Simulation summary

We ran r²SCAN on LaBi<sub>2</sub>O<sub>4</sub>Br (P4/mmm) and found that its shear modulus is 34 GPa and its Young's modulus is 88 GPa.
We ran r²SCAN on BaScO<sub>3</sub> (Pm-3m) and found that its shear modulus is 49 GPa and its Young's modulus is 131 GPa.
We ran r²SCAN on TiGeSb (P4/nmm) and found that its shear modulus is 85 GPa and its Young's modulus is 202 GPa.
When KSn<sub>3</sub>As<sub>3</sub> (Pnma) is calculated with r2SCAN+rVV10, the shear modulus is 17 GPa and the Young's modulus is 41 GPa.
We ran r²SCAN on Mn<sub>3</sub>Fe<sub>2</sub> (R-3m) and found that its shear modulus is 55 GPa and its Young's modulus is 139 GPa.
We ran r2SCAN+rVV10 on Pb<sub>4</sub>SnTe<sub>5</sub> (R-3m) and found that its shear modulus is 28 GPa and its Young's modulus is 70 GPa.
When ScGa<sub>3</sub>S<sub>6</sub> (R3) is calculated with r²SCAN, the shear modulus is 27 GPa and the Young's modulus is 73 GPa.
We ran r²SCAN on Ca<sub>5</sub>Y<sub>3</sub>Mn<sub>3</sub>Ti<sub>5</sub>O<sub>24</sub> (P1) and found that its shear modulus is 89 GPa and its Young's modulus is 228 GPa.
When LiAg<sub>4</sub>F<sub>5</sub> (I4) is calculated with r²SCAN, the shear modulus is 16 GPa and the Young's modulus is 43 GPa.
When ilmenite NiTiO3 (R-3) is calculated with r²SCAN, the shear modulus is 92 GPa and the Young's modulus is 239 GPa.
We ran GGA-PBEsol on MnFe<sub>2</sub>Co<sub>3</sub> (P4/mmm) and found that its shear modulus is 119 GPa and its Young's modulus is 301 GPa.
We ran r2SCAN+rVV10 on C<sub>4</sub>H<sub>12</sub>NBr (P4/nmm) and found that its shear modulus is 8 GPa and its Young's modulus is 21 GPa.
We ran r²SCAN on YNiAl (P-62m) and found that its shear modulus is 38 GPa and its Young's modulus is 100 GPa.
When BaSrSiO<sub>4</sub> (P2<sub>1</sub>/m) is calculated with r²SCAN, the shear modulus is 23 GPa and the Young's modulus is 61 GPa.
We ran r²SCAN on Ti<sub>5</sub>Te<sub>8</sub> (C2/m) and found that its shear modulus is 33 GPa and its Young's modulus is 80 GPa.
We ran r2SCAN+U+rVV10 on delafossite copper(I) ferrite and found that its shear modulus is 49 GPa and its Young's modulus is 134 GPa.